Calculated properties

r2SCAN+rVV10 gives PbCe2Cl2 [P-3m1] a nearest-neighbour Ce–Cl distance of 2.96 Å and a nearest-neighbour Pb–Ce distance of 3.23 Å.

r2SCAN+rVV10 predicts that K2PbCl4 [Pbam] has a nearest-neighbour Pb–Cl distance of 2.85 Å and a nearest-neighbour K–Cl distance of 3.09 Å.

r²SCAN predicts that HoRe2 [P63/mmc] has an unscreened plasma frequency of 3.99 eV, a root mean square (RMS) electron velocity on the Fermi surface of 4.02 ×10⁵ m/s, a λ × ρ_0 of 13.6 ×10⁻¹⁶ Ω m², a lowest plasma frequency ω_p of 3.89 eV, an ω_p,max of 4.19 eV and an electrical resistivity times electron mean free path (ρ·λ) for transport along the best axis of 11.9 ×10⁻¹⁶ Ω m².

r²SCAN gives ScHfZrAl [Pmmm] a ρλ figure of merit along the worst transport axis of 16.8 ×10⁻¹⁶ Ω m².

r²SCAN gives Y2NiIr [Amm2] an absorptive part of the interband relative permittivity at 3 eV of 12 and an absorptive part of the interband relative permittivity at 5 eV of 6.5.

r²SCAN predicts that SrCa2Mg2 [P4/mbm] has an unscreened Drude plasma energy of 3.43 eV, a minimum unscreened plasma energy over polarizations of 3.02 eV, a ħω of the lowest plasmon of 9.17 eV, a plasmonic figure of merit −ε′/ε″ at 633 nm of 0.84, a fraction of incident sunlight absorbed by an opaque specimen of 31 % and a visible light transmittance of a 10 nm film of 48 %.

r2SCAN+SOC predicts that NaCaAlCl6 [P312] has an energy separation of the spin-split valence bands of 5 meV and an energy separation of the spin-split conduction bands of 0.00 meV.

r²SCAN predicts that Ta5Ru6Rh [Immm] has an unscreened Drude plasma energy of 3.08 eV, a minimum unscreened plasma energy over polarizations of 2.59 eV, a ħω of the lowest plasmon of 15.33 eV, a fraction of incident sunlight absorbed by an opaque specimen of 43 %, a visible light transmittance of a 10 nm film of 12 % and a hyperbolic window width of 0.00 eV.

r²SCAN gives Ca2Mg6Ge3 [P-62m] an EFG tensor eigenvalue V_zz for Ca of -0.32 ×10²¹ V/m², a quadrupole asymmetry parameter for calcium of 0.00, a modulus of the calcium nuclear quadrupole coupling e²Qq/h of 0.315 MHz, a maximum calcium nuclear quadrupole resonance (NQR) frequency of 0.067 MHz, an EFG tensor eigenvalue V_zz for Ge of 4.51 ×10²¹ V/m² and a quadrupole asymmetry parameter for germanium of 0.58.

HSE06 predicts that CsCdZnF6 [Imma] has a theoretical energy gap for one spin direction of 6.62 eV.

r²SCAN predicts that SrPt4Ga2Al [R-3m] has a bulk modulus B_0 of 109 GPa.

r²SCAN predicts that TlHgGaF6 [P312] has an average partial charge on thallium by Bader partitioning of 0.94 e, an average partial charge on mercury by Bader partitioning of 1.34 e, an average partial charge on gallium by Bader partitioning of 2.18 e and an average partial charge on fluorine by Bader partitioning of -0.74 e.